Simulation summary

According to PET-OMat-S+D3(BJ) (machine-learned potential), ordered Zn0.5Hg0.5S0.5Te0.5 (space group Pmm2) ([100], [001] shear strain component = +1.5%) has a lowest optical-branch frequency at the BZ center (negative for an imaginary mode) of 26.91 cm⁻¹.
At the WC level, a sheet of Cd2SSe (on the lattice of Sn2SSe) shows an electron affinity (EA) of 5.0 eV.
At the DFT-PBEsol level, ordered InSb0.8As0.2 (space group R3m) (ε_[0001] = +1.5%, uniaxial) shows a mean transverse strain ε_trans of -0.348 %.
According to DFT-PBEsol, GeC5 (space group P3m1) (+1.2% biaxial strain in the (0001) plane) has a lowest optical-branch frequency at the BZ center (negative for an imaginary mode) of 224.1 cm⁻¹, a mean high-frequency relative permittivity of 7.371, a mean long-wavelength refractive index of 2.715 and a birefringence n_∥ − n_⊥ relative to the optic axis of -0.009.
According to DFT-PBE, Ta3N5 (space group Cmcm) has a maximum first-shell N–neighbour separation r_max of 2.274 Å.
At the DFT-PBE level, Pt2NCl (space group P42) ((001)-plane biaxial strain: +1%) shows a mean atomic volume of 21 Å3/atom.
At the DFT-PBEsol level, L10 NiFe (space group P4/mmm) ((001)-plane biaxial strain: -2%) shows an ε_⊥ (normal to the (001) plane) of 1.970 %.
According to AM05, In5AlAs6 (space group P-4m2) (external pressure of 6 GPa) has a computed smallest valence-to-conduction band gap at the same k-point of 0.488 eV.